BaPbF6 (R-3)
functional: HSE12s
calculated E$_g$ (direct): 6.007 eV

MgAuCsTe$_2$ (Cmme)
functional: DFT (LDA)
calculated E$_g$ (direct): 2.258 eV